{"formula": "an adlayer of CH on Mo/Si-terminated tetragonal MoSi2(110)", "case": "1.25 nm² cell", "xc": "rev-vdW-DF2", "remark": "not checked against measurements", "mean formation energy per adsorbate at 0.8 per nm², against CH4(g) and H2(g) [eV]": 0.30, "mean formation energy per adsorbate at 2.4 per nm², against CH4(g) and H2(g) [eV]": 0.44, "mean formation energy per adsorbate at 5.6 per nm², against CH4(g) and H2(g) [eV]": 0.85, "mean formation energy per adsorbate at 6.4 per nm², against CH4(g) and H2(g) [eV]": 1.03, "mean formation energy per adsorbate at 8.0 per nm², against CH4(g) and H2(g) [eV]": 1.37}
{"formula": "adlayer of dmbd on Ru(10-11)", "case": "1.59 nm² cell, dmbd: 2,3-dimethylbutadiene", "xc": "r2SCAN+rVV10//rev-vdW-DF2", "remark": "not checked against measurements", "average chemisorption or physisorption energy per adsorbate at 0.6 per nm², negative if bound [eV]": -3.14, "average chemisorption or physisorption energy per adsorbate at 1.3 per nm², negative if bound [eV]": -3.09, "average chemisorption or physisorption energy per adsorbate at 1.9 per nm², negative if bound [eV]": -2.97, "average chemisorption or physisorption energy per adsorbate at 2.5 per nm², negative if bound [eV]": -2.88, "average chemisorption or physisorption energy per adsorbate at 3.2 per nm², negative if bound [eV]": -2.30, "average chemisorption or physisorption energy per adsorbate at 3.8 per nm², negative if bound [eV]": -1.89}